Crystal	System	Method	Remark	Bader atomic charge q(O) in the electronic ground state [e]	O Bader charge (core-hole state, incl. hole charge) [e]	Range (max − min) of O 1s shifts over like atoms in the initial-state approximation [eV]
a-SiO2 functionalized with OH at 4.1 groups/nm²	surface O atom (bonded to Si, and to Zr of the adsorbate; 0.4 Å below the adsorbate-free surface's top heavy atom; one of 2 alike) beside the adsorbed product of the step O-H* + O-Zr(NMe2)3* → (O)2Zr(NMe2)2* + HNMe2 (earlier: Zr(NMe2)4 binds at O-H and loses NMe2 as HNMe2), surface coverage 0.69 nm⁻²	r²SCAN on r²SCAN+rVV10 geometries	one small patch, and a learned potential made the glass; the surface is metastable, as it has a lower form; the product may have lower forms	-1.48	-0.84	0.30